Simulation summary

formula; symmetry; case; functional; remark; energy measured from that of the P-3m1 ordering with an unlike-pair fraction of 12% [meV per atom]
C1 Nb1 Ti1; #156; P3m1 order with 25% unlike pairs; r2SCAN+rVV10; doubtful: it includes the strain energy of another functional's geometry; 9.540